At the HISS level, a 2D sheet of RhSbS3 (P21/m) (2 layers) shows an electron affinity of 4.49 eV.
According to PET-OMat-S (machine-learned potential), a neutral Hg vacancy (VHg) in HgZn2STe2 (P3m1) (24-atom cell, from the pure elements) has a defect formation energy of 0.64 eV.
At the PBEsol+DMFT level, a neutral Ru vacancy in Ru2O5 (C2/m) (28-atom cell) shows a largest lasting moment of a d shell in the paramagnet of 0.334 μB and a largest instantaneous moment of a d shell of 1.705 μB.
According to PBEsol, NbWMo3 (I4mm) has a bulk modulus of 268 GPa.
According to TM, a neutral Sn interstitial in MgLaSn (P31m) (27-atom cell, from the pure elements) (remark: doubtful: it includes the strain energy of another functional's geometry) has a defect formation energy of 0.81 eV.
At the PBEsol level, CoPd2Pt (R3m) shows a density of states within about 0.4 eV of the Fermi level of 1.198 states/eV per atom, a spin polarisation near the Fermi level of -36.81 % and a largest spin moment on one atom of 1.996 μB.
At the mBEEF level, AlB2-type scandium diboride shows a density of states within about 0.4 eV of the Fermi level of 0.264 states/eV per atom.
At the r2SCAN level, Ti2Mo2N3 (I4/mmm) shows an energy of formation of -1.20 eV/atom.
At the PET-OMat-S (machine-learned potential) level, the (001) surface of PtPS (P213) (8.7 Å film) shows a surface energy of 0.26 J/m2.
At the PBEsol level, a substitutional Zr impurity at the Sr site (ZrSr) (site 3 of 3) in Sr3CaRu2O9 (P21/c) (1 in 12) (remark: not the ground state; doubtful: the cell isn't fully relaxed) shows a density of states within about 0.4 eV of the Fermi level of 0.370 states/eV per atom, a spin polarisation near the Fermi level of -2.13 %, a net spin moment of the cell of 15.88 μB and a largest spin moment on one atom of 1.450 μB.
According to r2SCAN, the (001) surface of CoGa2Al6 (Immm) (12.4 Å film) has a density of states within about 0.2 eV of the Fermi level of 0.379 states/eV per atom.
According to PBEsol, the (100) surface of CaMgP (I4/mmm) (4.1 Å film) has an electron affinity of 2.69 eV.
At the r2SCAN+SOC level, a neutral Hf vacancy (VHf) in HfTi6Sn4 (R-3m) (44-atom cell, from the pure elements) (remark: doubtful: it includes the strain energy of another functional's geometry) shows a defect formation energy of 2.25 eV.
At the r2SCAN level, a neutral Te vacancy (VTe) in michenerite (PdBiTe) (24-atom cell) shows a mean outward shift of the defect site's first shell of neighbours of -0.082 Å and a largest shift of a host atom of 0.487 Å.
At the MS1 level, the (0001) surface of TaIr3 (R-3m) (4.5 Å film) (remark: doubtful: it includes the strain energy of another functional's geometry) shows a surface energy of 2.88 J/m2.
At the HSE06 level, the (10-11) surface of strontium titanate (R-3) (13.3 Å film) shows a surface energy of 0.71 J/m2.
According to r2SCAN, neutral antisite Zr on the Ni sublattice (ZrNi) in ZrNiGe2 (P4/nmm) (32-atom cell) has a mean outward shift of the defect site's first shell of neighbours of 0.102 Å and a largest shift of a host atom of 0.266 Å.
At the PET-OMat-S (machine-learned potential) level, CsCaInBr6 (P312) shows a lowest optical phonon at the zone centre (negative if imaginary) of 24.65 cm⁻¹.
According to rev-vdW-DF2, a neutral Cu-on-Se antisite (next to 2 Cu and 2 Pd) in PdCu2Se4 (Imma) (28-atom cell) has a density of states within about 0.4 eV of the Fermi level of 0.608 states/eV per atom.
At the OFR2 level, Cu substituting for Rh in Rh2Pd (I4/mmm) (1 in 18) (remark: doubtful: it includes the strain energy of another functional's geometry) shows a substitution energy of 0.11 eV.
According to PBEsol, Cs2YbBr4 (I4/mmm) has a volume of 39.2 Å³/atom.
At the PBEsol level, the (100) surface of TlSe-type In0.5Ga0.5Te (I4/mcm) (12.4 Å film) (remark: doubtful: the gap is so narrow that the bands may be crossed or inverted) shows a computed smallest direct gap of 0.066 eV.
According to PBEsol, a neutral Ge vacancy (VGe) in WCoGe2Si2 (P4/mmm) (24-atom cell) has a density of states within about 0.4 eV of the Fermi level of 0.318 states/eV per atom.
At the PBEsol level, a neutral P vacancy (5-fold site) in Sr2Cu4GeP3 (P-4m2) (40-atom cell) shows a density of states within about 0.4 eV of the Fermi level of 0.286 states/eV per atom.